- LaPt2Zn3 (P6/mmm), on the lattice of SrPt2Zn3: PBEsol DOS near E_F (about ±0.2 eV) 0.487 states/eV per atom, direction-averaged ω_p 5.552 eV, bare in-plane plasma frequency ω_p,ab 3.925 eV, free-carrier plasma energy in the c direction 7.853 eV, ⟨ρλ⟩ (orientational average) 12.45 10⁻¹⁶ Ω m², basal-plane ρλ 21.39 10⁻¹⁶ Ω m²
- EuMn2Sb2 (P-3m1): r2SCAN+SOC (remark: not the ground state) DOS near E_F (about ±0.2 eV) 1.096 states/eV per atom, maximum local spin moment 6.523 Bohr magnetons, maximum magnitude of the site-projected orbital moment 0.292 Bohr magnetons